Within r2SCAN+rVV10, the etch step (*NH)2(*O)SiF + CH3F(g) → (*NH)2SiF2 + *OCH3 (CH3F breaking the Si-O back bond; NH in place of two of the site's O neighbours) on α-cristobalite SiO2(101) slab terminated by 4.9 single Si–OH groups per nm² of surface (1.63 nm² surface cell) is found to have a zero-point correction to the reaction energy (from the separated reactants to the product) of 0.10 eV.
The ligand transfer F* + Hhfac → hfac* + HF, which hands hfac to the added Al atom (originally bonded to 5 F) on AlF3/α-AlF3(01-12) with one AlF3 unit added (1.92 nm² surface cell) was studied in r2SCAN+rVV10 (remark: the product has a lower form), where its zero-point correction to the reaction energy (from the separated reactants to the separated products) equals -0.11 eV.
The reaction Al-O + HCl → Al-Cl + H-O of one molecule with one Al-O bond in amorphous-phase Al2SiO5 (at a typical 1.91 Å bond making Al–O–Al angles of 95° and 164°, target Al bonded to 6 O, leaving O to 3 Al) was studied in r2SCAN+rVV10 (remark: a learned potential made the glass; other bonds change too; the molecule falls apart with no barrier), where its zero-point correction to the reaction energy (from the free gas and the empty glass) equals 0.19 eV.
Within r2SCAN+rVV10, the etch step (*N)2(*NH)SiF + HCl(g) → (*N)(*NH)SiClF + *NH (HCl breaking the Si-N back bond (to *N)) on amorphous Si3N4 surface with 4.3 F/nm² and 4.3 NH/nm² (reacting Si: initial d(Si-F) = 1.59 Å, d(Si-N) = 1.69, 1.80, 1.84 Å, 1.80 Å bond broken, 1.16 nm² supercell) (remark: a ligand bridges two atoms, which the equation doesn't show; its edge-sharing tetrahedra may be unusually reactive; one patch of a glass that a learned potential made; one site of one small amorphous model; the surface is metastable, as it has a lower form) is found to have a zero-point correction to the reaction energy (from the separated reactants to the product) of 0.19 eV.
The ligand transfer Cl* + Sn(acac)2 → acac* + SnCl(acac), which hands acac to a top Cu atom (originally bonded to 3 Cl) on CuCl (110) (1.60 nm² surface cell) was studied in r2SCAN+rVV10 (remark: the product has a lower form; the whole slab distorted, so it may not be the real surface), where its zero-point correction to the reaction energy (from the separated reactants to the separated products) equals 0.00 eV.
Within r2SCAN+rVV10, the etch step NF3(g) → F (on 1 C) + NF2 (near the surface, with no covalent bond to it) (NF3 breaking its N-F bond) on bare diamond(100), with symmetric dimers (2×1) (1.01 nm² cell) (remark: a structure isn't fully relaxed; r2SCAN+rVV10's magnetism here may be an artefact) is found to have a zero-point correction to the reaction energy (from the separated reactants to the product) of 0.01 eV.
The etch step XeF2(g) → 2 F (each on 1 Ti) + Xe (near the surface, with no covalent bond to it) (XeF2 breaking its Xe-F bond) on clean TiN(100) surface (1.16 nm² surface cell) was studied in r2SCAN+rVV10, where its zero-point correction to the reaction energy (from the separated reactants to the product) equals 0.02 eV.
Within r2SCAN+rVV10, the reaction Si-H + NH3 → Si-NH2 + H2 of one molecule with one Si-H bond in hydrogenated amorphous silicon, with 10% H (modelled as H12Si108) (at one 1.5 Å bond picked as typical, with the attacked Si bonded to H at 1.50, Si at 2.33, Si at 2.35 and Si at 2.48 Å, and the leaving H to 1 Si) (remark: a learned potential made the glass; some cells of the glass have a lower form) is found to have a zero-point correction to the reaction energy (from the free gas and the empty glass, with the by-product removed to the gas) of -0.16 eV.